DFT results

| Compound | Space group | Method | Remark | Energy of mixing from MgGeP2 and MgGeN2 in the I-42d structure [meV/atom] |
|---|---|---|---|---|
| Mg2Ge2PN3 | C2 | DFT (LDA) | doubtful: it includes the strain energy of another functional's geometry | 126.8 |